DFT results

With DD-r²SCAN, we obtain for the Mn–S complex (Mn_Ga–S_N) in alpha-GaN (net spin 4 μB at charge +1 and 5 μB at charge 0, in a metastable form at charge +1) (remark: the carrier changes its orbital on the way; such barriers missed their lab check, and real ones can be far lower) a classical capture barrier from the configuration-coordinate curves (electron capture at charge +1) of 0.91 eV, a Marcus capture barrier (electron capture at charge +1) of 1.03 eV and a Marcus capture barrier (hole capture at charge 0) of 0.14 eV. With PBEsol on rescaled r²SCAN geometries, we obtain for the Cl-H complex (off-center substitutional Cl at the Ru site, interstitial H) in Ru (P63/mmc) (96-site supercell, 4.85 Å apart, sharing no host neighbours, Cl beside 3 Ru, H beside 6 Ru) (remark: not checked against measurements; may include binding to the vacancy beside Cl) a binding energy (positive if they attract) of -0.021 eV. With B3LYP-D4/C-PCM, we obtain for the fifth intermediate in the aqueous cleavage of the Si-N bond of Si(NH2)2(OH)-NHSiH3 (a cluster model of silicon nitride) by water (6 further explicit waters, in pure water, associative path; at this point: adduct) a Si-N distance (bond to the leaving group) of 2.012 Å. Calculations on the etch step (*N)2(*NH)Ti(NH2) + HF(g) → (*N)2(*NH)TiF + NH3(g) (HF replacing NH2; Ti in place of the reacting Si atom) on (0001) surface of β-Si3N4 terminated by NH2 (6.0 nm⁻²) and NH (6.0 nm⁻²) (1.50 nm² cell) with HSE06-D3(BJ)//r²SCAN+rVV10 (remark: not checked against measurements; a proton is already shared or passed in the adsorbed state) yield an adsorption energy before reaction (negative if bound) of -1.01 eV. Calculations on the reaction In* + 3 F* + 3 H2O(g) → In vacancy + In(OH)3(g) + 3 HF(g) at a top In atom (originally bonded to 6 F) on InF3(01-12) (1.17 nm² cell) with RPBE//r²SCAN+rVV10 (remark: r2SCAN+rVV10 missed its lab check on which materials etch) yield an overall reaction energy per atom removed of 4.23 eV. With DFT (r2SCAN), we obtain for an O atom (bonded to 2 In and 1 Zn; to 2 In and 2 Zn without the defect; 2.53 Å from the defect) at an O vacancy holding one H (charge +1; as H on metal; the missing O was bonded to 1 In, 1 Ga and 2 Zn; nearest metals Ga at 1.9 Å, Zn at 2.3 Å, In at 2.5 Å, Zn at 2.6 Å and Ga at 3.2 Å) in amorphous InGaZnO_x (In/Ga/Zn molar ratio 3/2/1) (remark: not checked against measurements; a learned potential made the glass; includes a lasting rearrangement of the glass; without the cell's charged background, about 0.2 eV higher per unit of positive charge; with the core hole its sign may differ) an initial-state O 1s binding-energy shift (relative to its element's mean in the defect-free film) of -0.18 eV and an initial-state O 1s binding-energy shift (relative to the same atom without the defect) of -0.06 eV. Calculations on Sc-vacancy-assisted migration of Sc-site Ca in cubic Sc2O3 (Ia-3) (path: the lowest for long-range travel, charge -4) with hybrid DFT (HSE06) (remark: the pair may not be bound; not checked against measurements) yield a migration barrier of 2.53 eV. With HSE06-D3(BJ)//r²SCAN+rVV10, we obtain for the reaction CH3* + H* → CH4(g) (recombinative desorption) at two neighbouring top atoms (Ga-CH3 and Ga-H) on otherwise H-covered Al0.5Ga0.5N(0001) (H on three top atoms in four, 1.02 nm² cell) (remark: its k-points omit Γ, so the gap may be too wide; one random arrangement of the alloy) a lowest unoccupied level of the slab (after the step, with any gaseous product gone, relative to vacuum) of -3.90 eV. Calculations on a Sr-for-Ga substitution (Sr_Ga) in beta-Ga2O3 (C2/m) (octahedral Ga site, charge -1, no free-carrier scattering, 1e20 defects/cm³, averaged over directions) with PBEsol (partly with r²SCAN force constants) + T-matrix and Boltzmann transport (remark: the same calculation in r2SCAN missed its lab check on dopants that give free carriers; the defect's scattering is probably a little low) yield a lattice thermal conductivity at 300 K (with only the defect's force-constant change) of 13.0 W/(m K). Calculations on the band of the C-H stretch of CH2 bonded to two C (mixed with the symmetric C-H stretch of CH2 bonded to two C; one mode per cell) at the reacting site after the step O-H* + Ir(MeCp)(chd) → O-Ir(chd)* + MeCpH (chd = 1,3-cyclohexadiene) on α-cristobalite SiO2(101) with 4.9 single silanols per nm² (1.6 nm² cell) with DFT-PBEsol (remark: not checked against measurements; the product may have lower forms; rough, from few k-points) yield an infrared intensity (per cell, summed over both in-plane directions) of 29 km/mol. With ωB97M-V/C-PCM//B3LYP-D4, we obtain for HF-mediated Ge–O bond scission in the GeO2 model cluster Ge(OH)3-OGe(OH)3 in water (1 further explicit water, etchant at 1 mol/L, an alternative to the lowest path found, associative path) (remark: this method missed its lab check) a Gibbs energy barrier at 25 °C (largest rise from the reactants or any minimum reached first) of 39.2 kJ/mol. Calculations on the surface step SiH3N(CH3)2(ads) → N(CH3)2(ads) + SiH3(ads) on Ni/Si-terminated NiSi(111) with a preadsorbed Cl coverage of 6.9 nm⁻² (1.16 nm² cell) with harmonic transition-state theory on RPBE//rev-vdW-DF2 (remark: the layer rearranges into a higher form than its reference, and a lower one may exist; only an estimate, as no saddle converged; may be too fast, as any rise to the separated fragments isn't counted; the reactant is unbound in this method, so this means little) yield a log10 of the forward rate constant in s⁻¹ (200 °C) of -11.4, a log10 of the forward rate constant in s⁻¹ (300 °C) of -7.5 and a log10 of the forward rate constant in s⁻¹ (400 °C) of -4.8. Calculations on the gas-phase protolysis of dicarbonyl(cyclopentadienyl)rhodium(I) with CH3CH2OH to Rh(CH3CH2O)(CO)2 + CpH with transition-state theory with Eckart tunneling on PW6B95-D3(BJ)//ωB97X-D3(BJ) (remark: the same calculation in ωB97M-V missed its lab check on rates) yield a log10 of the rate constant in cm³ molecule⁻¹ s⁻¹ (100 °C, high-pressure limit) of -31.1, a log10 of the rate constant in cm³ molecule⁻¹ s⁻¹ (200 °C, high-pressure limit) of -27.6, a log10 of the rate constant in cm³ molecule⁻¹ s⁻¹ (300 °C, high-pressure limit) of -25.5 and a log10 of the rate constant in cm³ molecule⁻¹ s⁻¹ (400 °C, high-pressure limit) of -23.9. With PBEsol ΔSCF on r²SCAN+rVV10 geometries, we obtain for a W atom (in a molecule with no bond to the surface; bonded to 4 N) of intact adsorbed W(NtBu)2(NMe2)2 on hydroxylated α-Al2O3(0001), with 15.3 bridging OH per nm² (coverage 0.73 per nm²) (remark: its lab check passed, but had no case like this; its calibration, in a metal, may not carry over; less sure for a transition metal in a compound) a core-level W 4f7/2 binding energy (from the vacuum level of the adsorbate-free surface, calibrated to one measured line) of 37.23 eV. Calculations on the bound Ar–vacancy pair, with the vacancy on the N site, in WN (Pm-3m) (Ar next to 4 W and 8 N) with r²SCAN+rVV10 on rescaled r²SCAN geometries (remark: not checked against measurements; the lowest interstitial has a host atom off its site, which may take a high barrier to reach; in the undisturbed crystal it would dissolve less, bind to vacancies much more strongly and perhaps move faster; the small cell strains the interstitial, raising its energy) yield a binding energy of interstitial Ar to the vacancy (positive if they attract, without zero-point energy) of 3.62 eV and a binding energy of interstitial Ar to the vacancy (positive if they attract, with zero-point energy from r2SCAN) of 3.62 eV. Calculations on an antipolar o-HfO2 (100) film (Pbca, freestanding, 6 cation layers thick) (indexed on a 10.0 × 5.2 × 5.0 Å cell, with 2 H2O taken up on each face per 26 Å² cell) with HSE06 on r²SCAN+rVV10 geometries (remark: not checked against measurements; the bare film is only metastable; sensitive to the arrangement of H) yield a change in ionisation energy from the bare film (from the bulk band edge, mean of both faces) of -0.56 eV. With r²SCAN-D4//ωB97X-D3(BJ), we obtain for gaseous Fe(C6H6)(C4H6)⁺ (doublet, cation of: (benzene)(butadiene)iron) an electronic energy of the quartet relative to the doublet of 0.70 eV. With optB88-vdW//rev-vdW-DF2, we obtain for the reaction Rh(EtCp)(chd)* → Rh(cyclo[C(CHCH3)CHCHCHCH])(chd)* + H* on Rh(211) precovered with 11.2 H per nm² (1.78 nm² cell, chd: 1,3-cyclohexadiene) (remark: the same calculation in rev-vdW-DF2 missed its lab check on clean surfaces' barriers; it binds differently on the clean surface) an energy of the transition state less that on the clean surface, both relative to the gas of 0.69 eV. With transition-state theory with Eckart tunneling on r²SCAN-D4//ωB97X-D3(BJ), we obtain for the gas-phase silylation Al(CH3)3 + Si2Cl6 → Al(SiCl3)(CH3)2 + SiCl3CH3 (remark: not checked against measurements) a log10 of the rate constant in cm³ molecule⁻¹ s⁻¹ (100 °C, high-pressure limit) of -28.7, a log10 of the rate constant in cm³ molecule⁻¹ s⁻¹ (200 °C, high-pressure limit) of -25.9, a log10 of the rate constant in cm³ molecule⁻¹ s⁻¹ (300 °C, high-pressure limit) of -24.0 and a log10 of the rate constant in cm³ molecule⁻¹ s⁻¹ (400 °C, high-pressure limit) of -22.7. With DFT (r2SCAN), we obtain for an O vacancy complexed with NH near the m-HfO2(001)/a-SiO2 heterointerface (0.7 Å into the monoclinic HfO2 from interface 1) (remark: one site in one model; shallow levels aren't counted; the passivant doesn't stay bonded at the defect; the defect moves or rebonds away from this site) a stable charge with the Fermi level at the VBM of monoclinic HfO2 of 4 e and a stable charge with the Fermi level at the CBM of monoclinic HfO2 of -2 e. With HSE06-D3(BJ)//r²SCAN+rVV10, we obtain for the reaction O-H* + Ta(NMe2)5 → O-Ta(NMe2)4* + HNMe2 (first ligand exchange) on hydroxylated wurtzite ZnO(10-10), with 3.0 terminal OH, 3.0 bridging OH and 3.0 H2O per nm² (1.34 nm² cell) (remark: r2SCAN+rVV10 missed its lab check on barriers; a barrierless path may exist; crowded by its periodic images) an activation barrier (from the adsorbed state) of 0.08 eV, a transition-state energy (relative to the separated reactants) of -0.89 eV and a reverse barrier (from the adsorbed products) of 0.30 eV. With PBEsol on HSE06 geometries, we obtain for C on O's site next to F on O's site in HfZrO4 (Pc) (polar orthorhombic phase, Hf and Zr in alternate (001) planes, charge -2, spin 1/2, on the O site with 1 Hf and 2 Zr at a mean 2.11 Å and the O site with 2 Hf and 2 Zr at a mean 2.19 Å, about C1 symmetry) a net spin on all the C atoms of 0.00 electrons, a net spin on all the F atoms of 0.01 electrons, a net spin on all the Hf atoms of 0.15 electrons, a net spin on all the O atoms of 0.30 electrons and a net spin on all the Zr atoms of 0.53 electrons. Calculations on one impact of a neutral 35 eV Ar atom on clean (110) surface of molybdenum (incident along the normal, aimed at a point 0.1 Å from the highest Mo atom, on a line that passes 0.10 Å from Mo at the top and 1.47 Å from Mo 2.1 Å below the top, slab at 0 K) with r²SCAN molecular dynamics (remark: one trajectory, not a mean) yield a kinetic energy of the atoms that stay (at the run's end, after 702 fs) of 5.43 eV, a gain in potential energy (at the run's end, after 702 fs) of 6.00 eV and an energy carried off by the damping that stands for the surrounding solid (at the run's end, after 702 fs) of 15.36 eV. Calculations on oxygen vacancy with incorporated hydrogen near the interface between amorphous HfO2 and the amorphous InGaZnO4 beneath it (2.0 Å into the amorphous InGaZnO4 from interface 2) with hybrid DFT (HSE06) (remark: one site in one model; a metastable level; the glass itself may hold the carrier; the passivant doesn't stay bonded at the defect; its depth differs with its charge; this method missed its lab check) yield a transition level above valence band of amorphous InGaZnO4 (+2/+1) of 2.22 eV. Calculations on an adatom of Zn on free-standing monolayer 2H-MoS2 with r²SCAN+rVV10 (remark: not checked against measurements) yield a formation energy when neutral (from hcp Zn) of 1.49 eV. Calculations on a C atom (bonded to 3 H and C) of intact adsorbed EtCOOH on clean, distorted cubic TaN(100) surface (coverage 0.65 per nm²) with r²SCAN on r²SCAN+rVV10 geometries (remark: the thin slab distorts; the surface is metastable, as it has a lower form; at best metastable, as a reacted form is lower) yield a Bader charge of C (ground state) of 0.01 e, a Bader charge of C (with the core hole, counting its charge) of -1.14 e and an adsorbate's gain of Bader electrons with the core hole (which overstates the charge transfer) of 0.46. With DD-RSH-CAM, we obtain for W at an interstitial site (W_i) in rhombohedral Sb2Te3 (R-3m) (remark: an unsure finite-size correction; a lower state may be missing; spin-orbit coupling matters here, and is left out; less sure for a partly filled d or f shell; a charge may not be stable; this method missed its lab check) a transition level above valence band (+2/0) of 0.07 eV and a transition level below conduction band (+2/0) of 0.21 eV. Calculations on the reaction CCTBA → CO* + C11H10Co2O5* (dissociative adsorption) on adsorbate-free Al(111) (1.10 nm² cell) with rev-vdW-DF2//r²SCAN+rVV10 (remark: r2SCAN+rVV10 missed its lab check on barriers; a more strongly bound state lies off this path) yield an activation barrier (from the adsorbed state) of 0.42 eV and an overall barrier (largest rise from any state to a later one) of 0.42 eV. With PBE0-D3(BJ)/SMD//B3LYP-D4, we obtain for HF2⁻-induced Si–H bond rupture in SiH(SiH3)F-H (a molecular model of silicon) in aqueous media (3 further explicit waters, etchant at 1 mol/L, associative path) (remark: this method missed its lab check) a Gibbs energy barrier at 25 °C (largest rise from the reactants or any minimum reached first) of 51.7 kJ/mol and a log10 of the Eyring rate per bond in s⁻¹ (25 °C, 1 mol/L of etchant) of 3.7. With optB86b-vdW on r²SCAN geometries, we obtain for La diffusing by the vacancy mechanism in Mo3Al (Pm-3n) (on Mo's site, paired with a vacancy of Mo, rich limits set by the pure elements or spontaneous vacancies, ignoring other compounds) (remark: the same calculation in r2SCAN missed its lab check; diffusion in real samples may be far faster) an activation energy of diffusion with equilibrium vacancies (Mo-rich) of 5.43 eV and an activation energy of diffusion with equilibrium vacancies (Al-rich) of 5.12 eV. Calculations on an ordered monolayer of the alkyne C14H26 (R-C≡CH → RCC* + ½ H2, R = dodecyl) on bare Ta(110) substrate (5.21 molecules per nm², 2 per cell) with optB88-vdW on rev-vdW-DF2 geometries (remark: not checked against measurements) yield a reaction energy per molecule (from the uncoated surface and the gas, negative if favourable) of -5.00 eV. With HISS, we obtain for O at an interstitial site in amorphous In-Ga-Zn oxide (In:Ga:Zn = 1:2:1 at. ratio) (at a site where it rests at charge 0 as a peroxide ion, with O bonded to Ga at 1.93 Å, Zn at 1.99 Å, and O bonded to Ga at 1.84 Å, Fermi level at the conduction band minimum, against ½O2) (remark: a learned potential made the glass; not checked against measurements, and a related check on crystals missed; a single hole may be bound too weakly; one site in one model) a formation energy (charge -1) of -0.44 eV.